formula	symmetry	theory	result
MgNi6In5	Immm, No. 71	r²SCAN	3d-projected electron count per Ni site in the occupied bands 9.0; occupied Ni 3d band centre relative to EF -1.70 eV; 5s-projected electron count per In site in the occupied bands 1.1; occupied In 5s band centre relative to EF -6.62 eV; 5p-projected electron count per In site in the occupied bands 2.5; occupied In 5p band centre relative to EF -3.96 eV
BaPt2Si	Pnma, No. 62	r²SCAN	5p-projected electron count per Ba site in the occupied bands 6.0; occupied Ba 5p band centre relative to EF -13.55 eV; 5d-projected electron count per Pt site in the occupied bands 9.2; occupied Pt 5d band centre relative to EF -3.46 eV; 3p-projected electron count per Si site in the occupied bands 3.0; occupied Si 3p band centre relative to EF -4.29 eV
La3Co7B2	C2/m, No. 12	r²SCAN	2p-projected electron count per B site in the occupied bands 2.7; occupied B 2p band centre relative to EF -3.78 eV
K3Sr3AlP4	P63mc, No. 186	r2SCAN+rVV10	3p-projected electron count per K site in the occupied bands 6.0; potassium 3p band centre (filled states only, valence band top at zero) -14.27 eV; 3p-projected electron count per Al site in the occupied bands 2.0; 3p-projected electron count per P site in the occupied bands 4.7; phosphorus 3p band centre (filled states only, valence band top at zero) -1.11 eV
BiInTe	Pnma	r2SCAN+rVV10	5p-projected electron count per In site in the occupied bands 1.7; 5s-projected electron count per Te site in the occupied bands 1.7; tellurium 5s band centre (filled states only, valence band top at zero) -11.20 eV; 5p-projected electron count per Te site in the occupied bands 4.3; tellurium 5p band centre (filled states only, valence band top at zero) -2.70 eV
TiIrPtAl	I-4m2, No. 119	r²SCAN	3d-projected electron count per Ti site in the occupied bands 2.8; occupied Ti 3d band centre relative to EF -3.13 eV; 5d-projected electron count per Ir site in the occupied bands 8.1; occupied Ir 5d band centre relative to EF -3.63 eV; 5d-projected electron count per Pt site in the occupied bands 8.9; occupied Pt 5d band centre relative to EF -4.72 eV
Mg3Rh2AgIn3	P-62m	r²SCAN	5p-projected electron count per In site in the occupied bands 2.6; occupied In 5p band centre relative to EF -3.16 eV
NH4RbSO4	Pnma, No. 62	r²SCAN	3p-projected electron count per S site in the occupied bands 1.2; sulfur 3p band centre (filled states only, valence band top at zero) -5.49 eV; 2p-projected electron count per O site in the occupied bands 4.9; oxygen 2p band centre (filled states only, valence band top at zero) -2.31 eV
GdTc4Ge2	Cmmm, No. 65	r²SCAN	5d-projected electron count per Gd site in the occupied bands 2.1; occupied Gd 5d band centre relative to EF -2.43 eV; 4f-projected electron count per Gd site in the occupied bands 7.1; occupied Gd 4f band centre relative to EF -5.32 eV; 4d-projected electron count per Tc site in the occupied bands 6.1; occupied Tc 4d band centre relative to EF -2.63 eV
K7SrGd2B15O30	R32, No. 155	r²SCAN	2p-projected electron count per B site in the occupied bands 1.1; boron 2p band centre (filled states only, valence band top at zero) -4.67 eV; 2p-projected electron count per O site in the occupied bands 5.0; oxygen 2p band centre (filled states only, valence band top at zero) -2.62 eV
Ba4FeIr2O10	Cmc21	r2SCAN+U	2p-projected electron count per O site in the occupied bands 5.1; occupied O 2p band centre relative to EF -3.37 eV
C14H8Cl4K2O5	C2/c, No. 15	r2SCAN+rVV10	2p-projected electron count per O site in the occupied bands 4.8; oxygen 2p band centre (filled states only, valence band top at zero) -2.77 eV; 3p-projected electron count per Cl site in the occupied bands 5.1; chlorine 3p band centre (filled states only, valence band top at zero) -3.01 eV
NaZrS2	R-3m	r²SCAN	4d-projected electron count per Zr site in the occupied bands 2.9; 3p-projected electron count per S site in the occupied bands 4.8; occupied S 3p band centre relative to EF -4.53 eV
RbBa2Cr2Cl11	I4/mmm, No. 139	r2SCAN+U+rVV10	4p-projected electron count per Rb site in the occupied bands 6.0; rubidium 4p band centre (filled states only, valence band top at zero) -8.87 eV; 5p-projected electron count per Ba site in the occupied bands 6.0; barium 5p band centre (filled states only, valence band top at zero) -11.00 eV; 3d-projected electron count per Cr site in the occupied bands 4.5; chromium 3d band centre (filled states only, valence band top at zero) -1.91 eV
ZrRh5Ga4	P4/mmm, No. 123	r²SCAN	4p-projected electron count per Ga site in the occupied bands 2.1; occupied Ga 4p band centre relative to EF -4.63 eV
Pt5Sn2	P4/mmm	r²SCAN	5d-projected electron count per Pt site in the occupied bands 9.1; occupied Pt 5d band centre relative to EF -3.31 eV; 5s-projected electron count per Sn site in the occupied bands 1.4; occupied Sn 5s band centre relative to EF -8.45 eV; 5p-projected electron count per Sn site in the occupied bands 2.6; occupied Sn 5p band centre relative to EF -4.61 eV
Cu2ZrTe3	C2/m, No. 12	r2SCAN+rVV10	3d-projected electron count per Cu site in the occupied bands 9.8; occupied Cu 3d band centre relative to EF -3.08 eV; 4d-projected electron count per Zr site in the occupied bands 3.0; occupied Zr 4d band centre relative to EF -3.01 eV; 5s-projected electron count per Te site in the occupied bands 1.8; occupied Te 5s band centre relative to EF -11.78 eV
VS	Cmcm, No. 63	r²SCAN	3d-projected electron count per V site in the occupied bands 3.8; vanadium 3d band centre (filled states only, valence band top at zero) -1.59 eV; 3p-projected electron count per S site in the occupied bands 4.8; sulfur 3p band centre (filled states only, valence band top at zero) -4.56 eV
CuAu4Si	P-1, No. 2	r²SCAN	3d-projected electron count per Cu site in the occupied bands 9.8; occupied Cu 3d band centre relative to EF -2.58 eV; 5d-projected electron count per Au site in the occupied bands 9.7; occupied Au 5d band centre relative to EF -4.89 eV; 3p-projected electron count per Si site in the occupied bands 3.1; occupied Si 3p band centre relative to EF -4.68 eV
AgCuZrTe3	C2/m, No. 12	r2SCAN+rVV10	5s-projected electron count per Te site in the occupied bands 1.8; tellurium 5s band centre (filled states only, valence band top at zero) -11.47 eV; 5p-projected electron count per Te site in the occupied bands 4.5; tellurium 5p band centre (filled states only, valence band top at zero) -2.97 eV
Zr6IrN4	Cmcm	r²SCAN	4d-projected electron count per Zr site in the occupied bands 2.7; occupied Zr 4d band centre relative to EF -3.32 eV; 5d-projected electron count per Ir site in the occupied bands 7.9; occupied Ir 5d band centre relative to EF -3.36 eV; 2p-projected electron count per N site in the occupied bands 4.1; occupied N 2p band centre relative to EF -5.13 eV
CaSF	Cmce, No. 64	r²SCAN	3p-projected electron count per S site in the occupied bands 4.7; sulfur 3p band centre (filled states only, valence band top at zero) -3.61 eV; 2p-projected electron count per F site in the occupied bands 5.8; fluorine 2p band centre (filled states only, valence band top at zero) -6.55 eV
C3H4N2O2	C2/c, No. 15	r2SCAN+rVV10	2p-projected electron count per N site in the occupied bands 3.8; nitrogen 2p band centre (filled states only, valence band top at zero) -5.21 eV
Sc2Nb4Ga3C3	C2/c	r²SCAN	3d-projected electron count per Sc site in the occupied bands 1.8; occupied Sc 3d band centre relative to EF -2.45 eV; 4d-projected electron count per Nb site in the occupied bands 4.1; occupied Nb 4d band centre relative to EF -3.17 eV; 4s-projected electron count per Ga site in the occupied bands 1.1; occupied Ga 4s band centre relative to EF -6.62 eV
BaLa3Te4	Cmmm	r2SCAN+rVV10	5p-projected electron count per Ba site in the occupied bands 6.0; occupied Ba 5p band centre relative to EF -14.47 eV; 5d-projected electron count per La site in the occupied bands 2.2; 4f-projected electron count per La site in the occupied bands 0.2; occupied La 4f band centre relative to EF -2.09 eV; 5s-projected electron count per Te site in the occupied bands 1.6
CeSc2Br6	C2/m, No. 12	r2SCAN+rVV10	4p-projected electron count per Br site in the occupied bands 5.3; bromine 4p band centre (filled states only, valence band top at zero) -4.87 eV
SrMgZnIn2	I4mm, No. 107	r²SCAN	3d-projected electron count per Zn site in the occupied bands 10; occupied Zn 3d band centre relative to EF -7.40 eV; 5s-projected electron count per In site in the occupied bands 1.4; occupied In 5s band centre relative to EF -5.29 eV; 5p-projected electron count per In site in the occupied bands 2.8; occupied In 5p band centre relative to EF -2.37 eV
C8H12ClNO2	Cc, No. 9	r2SCAN+rVV10	2p-projected electron count per N site in the occupied bands 4.0; nitrogen 2p band centre (filled states only, valence band top at zero) -6.94 eV; 3p-projected electron count per Cl site in the occupied bands 5.7; chlorine 3p band centre (filled states only, valence band top at zero) -0.57 eV
Ag2CdSnSe2S2	C2, No. 5	r2SCAN+rVV10	5p-projected electron count per Sn site in the occupied bands 2.0; 4p-projected electron count per Se site in the occupied bands 4.8; selenium 4p band centre (filled states only, valence band top at zero) -2.76 eV; 3p-projected electron count per S site in the occupied bands 4.9; sulfur 3p band centre (filled states only, valence band top at zero) -3.22 eV
Ba2Ag2Al	C2/c, No. 15	r²SCAN	5p-projected electron count per Ba site in the occupied bands 6.0; occupied Ba 5p band centre relative to EF -14.20 eV; 4d-projected electron count per Ag site in the occupied bands 9.9; occupied Ag 4d band centre relative to EF -4.99 eV; 3p-projected electron count per Al site in the occupied bands 3.1; occupied Al 3p band centre relative to EF -1.50 eV
Gd2Zr2O7	C2/m, No. 12	r²SCAN	2p-projected electron count per O site in the occupied bands 4.9; oxygen 2p band centre (filled states only, valence band top at zero) -1.55 eV
Y3Au2Ga7	Cmmm, No. 65	r²SCAN	4p-projected electron count per Ga site in the occupied bands 2.2; occupied Ga 4p band centre relative to EF -3.29 eV